Calculated properties

[r2SCAN] orthorhombic AlSrSbO₄ in No. 56: calculated density = 4.54 g/cm^3, energy relative to the most stable decomposition products = 84 meV atom⁻¹, cohesive energy = 5.35 eV/atom
[r2SCAN+U] trigonal Ni₃ZnO₄ in No. 164: calculated density = 6.83 g/cm^3, energy relative to the most stable decomposition products = 28 meV atom⁻¹
[r2SCAN] monoclinic W₃Zr₂B₃ in No. 11: calculated density = 12.13 g/cm^3, energy relative to the most stable decomposition products = 59 meV atom⁻¹, cohesive energy = 7.30 eV/atom
[r2SCAN] orthoferrite YbFeO3 in Pnma: calculated density = 8.40 g/cm^3, energy relative to the most stable decomposition products = 22 meV atom⁻¹, cohesive energy = 5.62 eV/atom [experimental value: density = 8.353 g/cm³ (single crystal, X-ray density, X-ray diffraction)]